crystal	space group	case	theory	remark	result
BeAlB	F-43m	temperature: 300, grain: 20, mass of: Be, mass: 3.0	Boltzmann equation in r²SCAN+rVV10, with Be's mass set to 3	without scattering by electrons	b-direction κ$_{ph}$ at 300 K from the Peierls–Boltzmann equation at the r²SCAN level, with one element assigned a different atomic mass 46.00 W/(m·K); c-axis lattice thermal conductivity at 300 K from the Boltzmann transport equation in r2SCAN with the atomic mass of one element altered 46.00 W/(m·K); average lattice thermal conductivity at 300 K for a grain size of 20 nm (BTE, r2SCAN, atomic mass of one element modified) 9.52 W/(m·K)
TaIrCsO$_{6}$	No. 74	temperature: 300, mass of: Cs, mass: 60.0	Boltzmann equation in r²SCAN, with Cs's mass set to 60	without scattering by spins	b-direction κ$_{ph}$ at 300 K from the Peierls–Boltzmann equation at the r²SCAN level, with one element assigned a different atomic mass 4.41 W/(m·K); c-axis lattice thermal conductivity at 300 K from the Boltzmann transport equation in r2SCAN with the atomic mass of one element altered 4.54 W/(m·K)
OsCrBa$_{2}$O$_{6}$	No. 225	temperature: 300, mass of: Ba, mass: 40.0	Boltzmann equation in r²SCAN, with Ba's mass set to 40	without scattering by spins	b-direction κ$_{ph}$ at 300 K from the Peierls–Boltzmann equation at the r²SCAN level, with one element assigned a different atomic mass 11.49 W/(m·K); c-axis lattice thermal conductivity at 300 K from the Boltzmann transport equation in r2SCAN with the atomic mass of one element altered 11.49 W/(m·K)
WNiSe$_{2}$Cl$_{2}$	No. 156	temperature: 300, mass of: Ni, mass: 140.0	Boltzmann equation in r²SCAN+rVV10, with Ni's mass set to 140	without scattering by spins	b-direction κ$_{ph}$ at 300 K from the Peierls–Boltzmann equation at the r²SCAN level, with one element assigned a different atomic mass 28.15 W/(m·K); c-axis lattice thermal conductivity at 300 K from the Boltzmann transport equation in r2SCAN with the atomic mass of one element altered 0.63 W/(m·K)